At the vdW-DF2 level, Cs2AuF (R-3m) shows an elastic Debye temperature θ$_D$ of 115.9 K.
According to DFT-LDA, BiInS2 (R3m) has a ΔE$_f$ of -0.41 eV per atom.